Computed values

| Compound | Case | Method | Remark | pre-reactive complex energy relative to the separated reactants (free molecule and empty glass) [eV] |
|---|---|---|---|---|
| a-As2Se3 | reaction As-Se + NH3 → As-NH2 + H-Se of one molecule with one As-Se bond, one representative site, d(As–Se) = 2.42 Å, ∠As–Se–As = 100°, attacked As bound to 3 Se, leaving Se to 2 As | rev-vdW-DF2 on r²SCAN+rVV10 geometries | not checked against measurements; a learned potential made the glass | 0.28 |
| amorphous GeS2 | reaction S-S + HBr → S-Br + H-S of one molecule with one S-S bond, at one 2.06 Å bond picked as typical, with the attacked S bonded to 1 S and 1 Ge, and the leaving S to 1 S and 1 Ge at an angle of 94° to the bond | r²SCAN on r²SCAN+rVV10 geometries | not checked against measurements; a learned potential made the glass | -0.15 |
| a-GeSe2 | reaction Ge-Se + HCl → Ge-Cl + H-Se of one molecule with one Ge-Se bond, one representative site, d(Ge–Se) = 2.38 Å, ∠Ge–Se–Ge = 80°, attacked Ge bound to 4 Se, leaving Se to 2 Ge | r²SCAN on r²SCAN+rVV10 geometries | not checked against measurements; a learned potential made the glass | -0.18 |
| amorphous InGaZnO4 | reaction In-O + H2S → In-SH + H-O of one molecule with one In-O bond, at one 2.09 Å bond picked for a low transition state, with the attacked In bonded to 5 O, and the leaving O to 1 Zn and 2 In at angles of 93° and 132° to the bond | PBE0-D3(BJ) on r²SCAN+rVV10 geometries | not checked against measurements; a learned potential made the glass; other bonds change too; the search is unsure in glasses with a metal; includes a lasting rearrangement of the glass | 1.00 |
| a-GeSe | reaction Ge-Se + H2 → Ge-H + H-Se of one molecule with one Ge-Se bond, for one 2.48 Å bond between the attacked Ge (bound to 2 Se, 2 Ge) and the leaving Se (bound to 2 Ge, bond angle 86°), selected for a low-energy transition state | PBE0-D3(BJ) on r²SCAN+rVV10 geometries | not checked against measurements; a learned potential made the glass | -0.03 |
| amorphous SiO2 with one OH group to six Si (modelled as Si36O75H6) | reaction Si-O + CH3OH → Si-OCH3 + H-O of one molecule with one Si-O bond, at one 1.61 Å bond picked as typical, with the attacked Si bonded to 4 O, and the leaving O to 2 Si at an angle of 156° to the bond | r²SCAN on r²SCAN+rVV10 geometries | not checked against measurements; the glass is a bond-switching model | -0.14 |
| a-HfSiO4 | reaction Hf-O + CH3OH → Hf-OCH3 + H-O of one molecule with one Hf-O bond, for one 1.87 Å Hf–O bond selected for low product energy, attacked Hf coordinated by 6 O, leaving O by 2 Hf, Hf–O–Hf angle 149° | r²SCAN on r²SCAN+rVV10 geometries | not checked against measurements; a learned potential made the glass; other bonds change too; the search is unsure in glasses with a metal | -0.02 |
| a-WO3 | reaction W-O + H2 → W-H + H-O of one molecule with one W-O bond, one representative site, d(W–O) = 1.83 Å, ∠W–O–W = 112°, attacked W bound to 6 O, leaving O to 2 W | rev-vdW-DF2 on r²SCAN+rVV10 geometries | not checked against measurements; a learned potential made the glass; its cells are open ones, with large voids; the search is unsure in glasses with a metal | -0.10 |
| amorphous silicon oxycarbide with 9% C and no H (modelled as Si42C10O64) | reaction Si-O + CH3OH → Si-OCH3 + H-O of one molecule with one Si-O bond, at one 1.68 Å bond picked for a low product, with the attacked Si bonded to 3 O and 1 C, and the leaving O to 2 Si at an angle of 125° to the bond | PBE0-D3(BJ) on r²SCAN+rVV10 geometries | not checked against measurements; the glass is a bond-switching model | -0.56 |
| Si32C16O48H32 supercell representing OSG (SiCOH) with one CH2 bridge per three oxygen bridges | reaction Si-C + CH3OH → Si-OCH3 + H-C of one molecule with one Si-C bond, site selected as typical, Si–C distance 1.88 Å, first shell of 2 O and 2 C for the attacked Si, 2 H and 2 Si for the leaving C, Si–C–neighbor angles 107°, 108°, 118° | rev-vdW-DF2 on r²SCAN+rVV10 geometries | not checked against measurements; the glass is a bond-switching model | -0.56 |
| a-ZnSnO3 | reaction Sn-O + NH3 → Sn-NH2 + H-O of one molecule with one Sn-O bond, scission of one typical 2.04 Å bond, first shell of attacked Sn: 6 O, of departing O: 2 Sn + 1 Zn, O-centered angles involving this bond 127° and 128° | r²SCAN+rVV10 | not checked against measurements; a learned potential made the glass; other bonds change too; the search is unsure in glasses with a metal; includes a lasting rearrangement of the glass | 1.15 |
| amorphous Zr2Al2O7 | reaction Zr-O + H2 → Zr-H + H-O of one molecule with one Zr-O bond, at one 2.17 Å bond picked as typical, with the attacked Zr bonded to 7 O, and the leaving O to 1 Al and 2 Zr at angles of 97° and 107° to the bond | r²SCAN on r²SCAN+rVV10 geometries | not checked against measurements; a learned potential made the glass; the search is unsure in glasses with a metal | 0.66 |
| amorphous In2O3 | reaction In-O + H2 → In-H + H-O of one molecule with one In-O bond, at one 2.05 Å bond picked for a low product, with the attacked In bonded to 5 O, and the leaving O to 3 In at angles of 100° and 141° to the bond | PBE0-D3(BJ) on r²SCAN+rVV10 geometries | not checked against measurements; a learned potential made the glass; the search is unsure in glasses with a metal | 0.72 |
| a-TiO2 | reaction Ti-O + H2S → Ti-SH + H-O of one molecule with one Ti-O bond, at one Ti–O–Ti bridge of 143° chosen for a low-energy transition state and product, scissile bond 2.08 Å, 5 O around the attacked Ti, 2 Ti around the leaving O | rev-vdW-DF2 on r²SCAN+rVV10 geometries | not checked against measurements; a learned potential made the glass; other bonds change too; the search is unsure in glasses with a metal; includes a lasting rearrangement of the glass | 0.45 |
| a-CaMgSi2O6 | reaction Si-O + NH3 → Si-NH2 + H-O of one molecule with one Si-O bond, single site chosen for a low-energy product: bond length 1.65 Å, Si under attack bound to 4 O, departing O bound to 1 Si and 2 Mg with angles of 113° and 125° to that bond | rev-vdW-DF2 on r²SCAN+rVV10 geometries | not checked against measurements; a learned potential made the glass; other bonds change too; the search is unsure in glasses with a metal | 0.00 |
| a-Ga2O3 | reaction Ga-O + H2S → Ga-SH + H-O of one molecule with one Ga-O bond, one representative site, d(Ga–O) = 1.85 Å, ∠Ga–O–Ga = 126°, attacked Ga bound to 5 O, leaving O to 2 Ga | r²SCAN on r²SCAN+rVV10 geometries | not checked against measurements; a learned potential made the glass; other bonds change too; the search is unsure in glasses with a metal | 1.93 |
| P2O5-SiO2 glass with an atomic ratio Si:P of 8:1 (model composition Si32P4O74) | reaction Si-O + H2S → Si-SH + H-O of one molecule with one Si-O bond, one representative site, d(Si–O) = 1.62 Å, ∠Si–O–Si = 141°, attacked Si bound to 4 O, leaving O to 2 Si | rev-vdW-DF2 on r²SCAN+rVV10 geometries | not checked against measurements; the glass is a bond-switching model | 0.60 |
| FSG dielectric (SiOF) with [F] = 7 at.% (Si36F8O68) | reaction Si-F + H2S → Si-SH + HF of one molecule with one Si-F bond, at one 1.58 Å bond picked for a low transition state and for a low product, with the attacked Si bonded to 1 F and 3 O, and the leaving F to 1 Si | rev-vdW-DF2 on r²SCAN+rVV10 geometries | not checked against measurements; the glass is a bond-switching model | -0.38 |
| a-Al3O3N | reaction Al-N + NH3 → Al-NH2 + H-N of one molecule with one Al-N bond, scission of one typical 1.92 Å bond, first shell of attacked Al: 2 O + 2 N, of departing N: 4 Al, Al–N–Al angles involving this bond 100°, 101° and 113° | rev-vdW-DF2 on r²SCAN+rVV10 geometries | not checked against measurements; a learned potential made the glass; other bonds change too; the search is unsure in glasses with a metal; includes a lasting rearrangement of the glass | 1.76 |
| a-LaAlO3 | reaction La-O + H2 → La-H + H-O of one molecule with one La-O bond, for cleavage of one typical La–O bond of length 2.5 Å, La center bound to 8 O, departing O bound to 1 Al and 3 La, angles at O of 92°, 98° and 104° to the bond | r²SCAN on r²SCAN+rVV10 geometries | not checked against measurements; a learned potential made the glass; other bonds change too; the search is unsure in glasses with a metal; includes a lasting rearrangement of the glass | 1.16 |
| amorphous Hf2Si2O5N2 | reaction Hf-N + HCl → Hf-Cl + H-N of one molecule with one Hf-N bond, at one 2.12 Å bond picked for a low transition state, with the attacked Hf bonded to 3 O and 2 N, and the leaving N to 1 Si and 2 Hf at angles of 99° and 135° to the bond | rev-vdW-DF2 on r²SCAN+rVV10 geometries | not checked against measurements; a learned potential made the glass; the search is unsure in glasses with a metal | 0.39 |
| a-Si:H with 10 at.% H (H12Si108 model) | reaction Si-H + CH3OH → Si-OCH3 + H2 of one molecule with one Si-H bond, one bond chosen as typical (1.49 Å), attacked Si coordinated by 1 H and 3 Si, leaving H by 1 Si | r²SCAN+rVV10 | not checked against measurements; a learned potential made the glass; some cells of the glass have a lower form | -0.56 |
| amorphous SiBCN with 8 at.% H (Si28B24N54C8H10 model) | reaction Si-N + CH3OH → Si-OCH3 + H-N of one molecule with one Si-N bond, for one representative 1.78 Å Si–N bond, attacked Si coordinated by 4 N, leaving N by 3 Si, at 111° and 122° to the breaking bond | rev-vdW-DF2 on r²SCAN+rVV10 geometries | not checked against measurements; the glass is a bond-switching model; this glass's gap and easiest reactions may be those of defects | 1.41 |
| amorphous SiO_x network with stoichiometry x = 1.5 (represented by Si44O66) | reaction Si-O + H2 → Si-H + H-O of one molecule with one Si-O bond, for one 1.66 Å bond between the attacked Si (bound to 2 O, 2 Si) and the leaving O (bound to 2 Si, bond angle 147°), selected for a low-energy transition state | r²SCAN on r²SCAN+rVV10 geometries | not checked against measurements; the glass is a bond-switching model | -0.05 |
| organosilicate glass (SiCOH) with CH3/Si = 1/3 (Si30C10O55H30 model) | reaction Si-CH3 + H2S → Si-SH + CH4 of one molecule with one Si-CH3 bond, attack on Si bonded to 3 O and 1 C, cleaving one 1.84 Å bond to C that carries 3 H and 1 Si, at 111°, 111° and 111° to that bond, site chosen for low TS energy | r²SCAN+rVV10 | not checked against measurements; the glass is a bond-switching model | -0.39 |
| a-SnO2 | reaction Sn-O + CH3OH → Sn-OCH3 + H-O of one molecule with one Sn-O bond, for one 1.93 Å Sn–O bond chosen for its low-energy transition state, attacked Sn coordinated by 5 O, leaving O by 2 Sn, Sn–O–Sn angle 141° | r²SCAN on r²SCAN+rVV10 geometries | not checked against measurements; a learned potential made the glass; other bonds change too; the search is unsure in glasses with a metal | 1.27 |